[PET-MAD-S 1.6 (machine-learned potential)] Li2PbIn (Cmcm, no. 63): energy difference ΔE with respect to the P4/mmm arrangement having 67% dissimilar-atom pairs = -7.908 meV per atom